## fluorosilicate glass (SiOF) with 7% F (modelled as Si36F8O68), reaction Si-F + H2S → Si-SH + HF of one molecule with one Si-F bond, at one 1.58 Å bond picked for a low transition state, with the attacked Si bonded to 1 F and 3 O, and the leaving F to 1 Si, in the product
r2SCAN+rVV10 results
remark: the glass is a bond-switching model
q_Bader(attacked Si): 3.14 e
Bader charge of the sulfur from the molecule: -0.66 e